{"compound": "α-cristobalite SiO2(101) with a single-silanol density of 4.9 nm⁻²", "system": "band of the antisymmetric C-H stretch of CH3 bonded to Si (6 modes per cell) at the reacting site before the step O-SiMe3* + AlMe3 → O-AlMe2* + SiMe4 (earlier: SiMe3(NMe2) binds at O-H and loses NMe2 as HNMe2), 1.6 nm² surface cell", "method": "PBEsol", "remark": "not checked against measurements", "infrared intensity I⊥ (per cell, field perpendicular to the surface plane) [km/mol]": 7.8}